{"formula": "amorphous In-Ga oxide (In:Ga = 1:5)", "case": "O atom (neighbours Ga at 1.83 Å (which has 4 O), Ga at 1.90 Å (5 O), Ga at 1.94 Å (5 O); H at 2.26 Å; 2.26 Å from the defect) at interstitial H (charge 0; as H on metal; nearest metals Ga at 2.1 Å, Ga at 2.1 Å, Ga at 2.6 Å, Ga at 3.0 Å and Ga at 3.1 Å)", "xc": "LAK on r²SCAN geometries", "remark": "a learned potential made the glass; this form is never the stable one in HSE06", "¹⁷O a_iso [MHz]": -33.2, "¹⁷O hyperfine coupling Axx (smallest-magnitude principal value) [MHz]": -18.8, "intermediate-magnitude principal component of the oxygen-17 hyperfine interaction [MHz]": -19.1, "¹⁷O hyperfine tensor eigenvalue of greatest magnitude [MHz]": -61.8}
{"formula": "N2H4* dissociation to 2 NH2* on Ru(0001) pre-covered with 11.8 O atoms/nm²", "case": "1.02 nm² cell", "xc": "harmonic transition-state theory on rev-vdW-DF2", "remark": "this method missed its lab check on clean surfaces' barriers; the layer rearranges into a higher form than its reference, and a lower one may exist; any barrier to entering the layer is left out", "decadic logarithm of the reactive sticking coefficient at 300 °C in the absence of blocking by the layer": -0.2}
{"formula": "Gd-doped polar orthorhombic HfO2 (Pca2₁) with Gd on 12.5% of cation sites and charge-compensating vacancies on 3.12% of O sites", "case": "stress-free, one quasi-random Hf28Gd4O62 cell, single domain, axis 1 the long one and 3 along the polarization as counted from fluorite", "xc": "DFT (PBEsol)", "remark": "not checked against measurements", "elastic stiffness coefficient c11 (Voigt notation) [GPa]": 321, "elastic stiffness coefficient c22 (Voigt notation) [GPa]": 365, "elastic stiffness coefficient c33 (Voigt notation) [GPa]": 368, "elastic stiffness coefficient c23 (Voigt notation) [GPa]": 129, "elastic stiffness coefficient c13 (Voigt notation) [GPa]": 112, "elastic stiffness coefficient c12 (Voigt notation) [GPa]": 142}
{"formula": "PtCl on the silicon-terminated PtSi(011) surface, Miller index referred to axes b < a < c", "xc": "r²SCAN+rVV10//rev-vdW-DF2", "remark": "the same calculation in rev-vdW-DF2 missed its lab check", "energy of formation from Pt(s), HCl(g) and H2(g) [eV]": -0.82}